SnCl4 (No. 13) | r²SCAN+D3(BJ) | mean separation ⟨d⟩ between tin and its 6 closest neighbors: 2.475 Å
CoBr2, freestanding sheet, bilayer, 0° twist, Br atop Br | HSEsol (remark: doubtful: the run may have ended in a false, metastable or unconverged electronic or spin state) | ionization potential: 7.3 eV
Mn2SbAs (P-6m2), 1 + 1 superlattice | MACE-MPA-0 (machine-learned potential) | formation energy per atom: -0.2 eV/atom
HfTiN (P-421m), 2 + 2 superlattice | GGA-PBE | formation energy per atom: -1.2 eV/atom
SbBiSeTe2, freestanding sheet, bilayer, 0° twist, Te atop Te | PBE+D3 | electron affinity (EA): 4.5 eV
In2MgZnSi2N6 (No. 1), SL with (m, n) = (2, 2) | GGA-PBEsol | volume per atom: 12 Å^3/atom
CoPtCu (Imm2) | LAK | net magnetization: 0.8 μB/atom
Co2Ni2Si3Ge (No. 1), SL with (m, n) = (2, 2) | GGA-PBE | average DOS within approximately ±0.4 eV of the Fermi level: 0.338 states/eV per atom